a single Ti adatom on bare GaN(10-10)
functional: transition-state theory on r²SCAN+rVV10
remark: this method missed its lab check on barriers; the adatom is metastable, as it's lower once it enters or rearranges the surface; assumes that the spin changes freely along the path
rate per path of hopping in the second easiest direction (25 °C): 2.9e-33 s⁻¹
rate per path of hopping in the second easiest direction (100 °C): 4.9e-24 s⁻¹
rate per path of hopping in the second easiest direction (250 °C): 1.7e-13 s⁻¹
rate per path of hopping in the second easiest direction (400 °C): 1.1e-07 s⁻¹

Ir adatom on Rh(110)
functional: transition-state theory on r²SCAN+rVV10 with PBEsol's prefactor
remark: this method missed its lab check on barriers; functionals disagree on its spin; the slab's magnetism may be an artefact
rate per path of hopping in the second easiest direction (25 °C): 5.7e-20 s⁻¹
rate per path of hopping in the second easiest direction (100 °C): 1.2e-13 s⁻¹
rate per path of hopping in the second easiest direction (250 °C): 1.8e-06 s⁻¹
rate per path of hopping in the second easiest direction (400 °C): 0.018 s⁻¹

lone aluminum adatom on Al(110)
functional: transition-state theory on RPBE with r²SCAN+rVV10's prefactor
remark: the same calculation in r2SCAN+rVV10 missed its lab check on barriers
rate per path of hopping in the second easiest direction (25 °C): 0.13 s⁻¹
rate per path of hopping in the second easiest direction (100 °C): 69 s⁻¹
rate per path of hopping in the second easiest direction (250 °C): 85000 s⁻¹
rate per path of hopping in the second easiest direction (400 °C): 4.4e+06 s⁻¹

Mo adatom on Cu(110)
functional: transition-state theory on PBEsol with r²SCAN+rVV10's prefactor
remark: the same calculation in r2SCAN+rVV10 missed its lab check on barriers; the adatom is metastable, as it's lower once it enters or rearranges the surface; functionals disagree on its spin
rate per path of hopping in the second easiest direction (25 °C): 3.6e-16 s⁻¹
rate per path of hopping in the second easiest direction (100 °C): 1.5e-10 s⁻¹
rate per path of hopping in the second easiest direction (250 °C): 0.00039 s⁻¹
rate per path of hopping in the second easiest direction (400 °C): 1.4 s⁻¹

individual platinum atom on otherwise adsorbate-free W2N(001) with a tetragonal β-Mo2N-type lattice
functional: transition-state theory on r²SCAN+rVV10 with rev-vdW-DF2's prefactor
remark: this method missed its lab check on barriers; the slab's magnetism may be an artefact; the surface is metastable, as it has a lower form
rate per path of hopping in the second easiest direction (25 °C): 7.7e-18 s⁻¹
rate per path of hopping in the second easiest direction (100 °C): 6.7e-12 s⁻¹
rate per path of hopping in the second easiest direction (250 °C): 3.9e-05 s⁻¹
rate per path of hopping in the second easiest direction (400 °C): 0.22 s⁻¹

F adatom on W(110)
functional: transition-state theory on PBEsol with r²SCAN+rVV10's prefactor
remark: the same calculation in r2SCAN+rVV10 missed its lab check on barriers
rate per path of hopping in the second easiest direction (25 °C): 1.3e+10 s⁻¹
rate per path of hopping in the second easiest direction (100 °C): 4.4e+10 s⁻¹
rate per path of hopping in the second easiest direction (250 °C): 1.7e+11 s⁻¹

a single Co adatom on bare α-quartz SiO2(0001), closed by siloxane bridges
functional: transition-state theory on PBEsol with r²SCAN+rVV10's prefactor
remark: the same calculation in r2SCAN+rVV10 missed its lab check on barriers; only a scale, as the barrier is under 3 kT
rate per path of hopping in the second easiest direction (250 °C): 3.9e+11 s⁻¹
rate per path of hopping in the second easiest direction (400 °C): 6.5e+11 s⁻¹

single Mn adatom on uncoated AlN(10-10)
functional: transition-state theory on r²SCAN+rVV10
remark: this method missed its lab check on barriers; the prefactor is assumed, and may be tenfold off
rate per path of hopping in the second easiest direction (25 °C): 2.7e-11 s⁻¹
rate per path of hopping in the second easiest direction (100 °C): 1.1e-06 s⁻¹
rate per path of hopping in the second easiest direction (250 °C): 0.21 s⁻¹
rate per path of hopping in the second easiest direction (400 °C): 170 s⁻¹